| formula | symmetry | case | functional | remark | result | experiment |
|---|---|---|---|---|---|---|
| chalcopyrite ZnGeAs2 | I-42d | - | r2SCAN | - | cell length a 5.672 angstrom; lattice constant c 11.20 angstrom | a = 5.672, c = 11.153 Å (chalcopyrite, 298 K) |
| CaV2O6 | C2/m, monoclinic | point defect Pb_{V}, 1/6 substitution | r2SCAN | - | total spin magnetic moment of the cell 1 Bohr magnetons; largest single-site spin moment (m_max) 0.876 Bohr magnetons | - |
| Cs2HgF4(001) slab | I4/mmm, tetragonal | 7.1 Å slab | HSE06 | - | IP 6.0 eV | - |
| Y4Fe4InGa | C2/m, monoclinic | - | r2SCAN | - | V/N 20 Å^3/atom | - |
| HfTiMn2Cu8Ga4 | I4/mmm | - | PET-OMat-S (machine-learned potential) | - | incompressibility 124 GPa | - |
| AgNCO | Cmcm, orthorhombic | point defect V_{N}^0, 32-atom simulation cell, with respect to the elemental phases | r²SCAN+D3(BJ)-ATM | - | ΔE_f -0.8 eV | - |
| La2Rh | R-3m, rhombohedral | - | r2SCAN | - | cell length a 4.252 angstrom; lattice constant c 18.46 angstrom; mass density 6.562 g cm⁻³; mean NN distance 2.874 angstrom; minimum atomic pair distance r_min 2.874 angstrom | - |
| Cr4Ga | I4/m, tetragonal | - | r2SCAN | doubtful: a missing or small moment may come from starting with too little spin, or none | heat of formation 0.2 eV/atom | - |
| LiInSe2(10-10) slab | R-3m, rhombohedral | 9.0 Å slab | r2SCAN | doubtful: it includes the strain energy of another functional's geometry | γ_surf 0.9 J/m2 | - |
| TiMo2Pt | P4_2/mmc, tetragonal | - | r2SCAN | - | cell length a 4.993 angstrom; lattice constant c 4.994 angstrom | - |
| Ta4Nb4Cr12CoNi3 | C2/m | - | HSE06 | - | calculated band gap 0.0 eV | - |
| trirutile ZnTa2O6 | - | point defect Hf_{Ta}, 1/8 substitution | r2SCAN | - | cell length a 4.751 angstrom; lattice constant c 9.237 angstrom; ⟨d_NN⟩ (dopant site, 6-fold coordination) 2.070 angstrom; ΔV/V (per-atom volumes) 1.023 % | - |
| MgO(11-20) slab | P6_3mc, hexagonal | 8.1 Å slab | vdW-DF | - | IP 5.4 eV | MgO (Fm-3m): ionisation energy = 6.7 eV (MIES) |
| In2GaAl3Sb6 | P1, triclinic | point defect Pb_{Al} (site 1 of 2), 1/9 substitution | r2SCAN | doubtful | substitutional energy 1.2 eV | - |
| Ga4AlAs4Sb(11-20) slab | R3m, rhombohedral | 8.1 Å slab | r²SCAN+rVV10 | - | E_vac − E_CBM 4.0 eV | - |
| CoSi63 | R3, rhombohedral | - | r²SCAN+rVV10 | - | calculated electronic gap between occupied and empty levels 0.000 eV | - |
| Ti2AlN | R3m | - | PBEsol | - | density of electronic states g(E) within roughly 0.4 eV on either side of the Fermi level 0.448 states/eV per atom | - |
| Ir3Si2(11-20) slab | P-3m1, trigonal | 7.9 Å slab | optB86b-vdW | - | density of electronic states g(E) within roughly 0.2 eV on either side of the Fermi level 0.589 states/eV per atom | - |
| PdAg2(001) slab | I4/mmm, tetragonal | 11.8 Å slab | r2SCAN | - | density of electronic states g(E) within roughly 0.2 eV on either side of the Fermi level 0.349 states/eV per atom | - |
| CuNi5Se8 | F-43m, cubic | - | PBEsol | - | density of electronic states g(E) within roughly 0.4 eV on either side of the Fermi level 0.633 states/eV per atom | - |
| BiAlF6 | R-3, rhombohedral | point defect V_{Bi}^0, cell size N_atoms = 32 | r²SCAN+D3(BJ)-ATM | - | total spin magnetic moment of the cell 3 Bohr magnetons; largest single-site spin moment (m_max) 0.143 Bohr magnetons | - |
| Hf2Zr3C2N3 | Cm, monoclinic | point defect V_{Zr}^0 (next to 3 C and 3 N), cell size N_atoms = 30 | r²SCAN-L | - | density of electronic states g(E) within roughly 0.4 eV on either side of the Fermi level 0.226 states/eV per atom | - |
| Ag2MnI4 | P-42m, tetragonal | point defect Cu_{Mn}, 1/4 substitution | optPBE-vdW | doubtful: it includes the strain energy of another functional's geometry | substitutional energy 1.2 eV | - |
| SnGe11 | C2 | B substituting for Ge (site 4 of 6), 1 in 22 | r2SCAN | - | substitutional energy 1.5 eV | - |